DFT results

Compound	Symmetry	Case	Functional	Largest spin moment on one atom [μB]
Mg₂MnI₆	-	freestanding sheet	r2SCAN+rVV10	4.645
trigonal Ba₂NiF₆(101̄0) slab	No. 164	9.9 Å thin film	HSE06	1.784
cubic CrSbSe	No. 198	-	HSE06	3.270
tetragonal FeNi₅(101) slab	No. 123	11.9 Å thin film	HSE06	3.334
LaYCo2	Amm2	(010) surface, 4.0 Å film	HSE06	1.988
tetragonal Rb₃CrO₈	No. 121	-	r2SCAN+rVV10	1.107
rhombohedral CuAlF₆(112̄0) slab	No. 148	9.7 Å thin film	r²SCAN	1.201
zircon GdVO₄	-	-	r²SCAN	6.879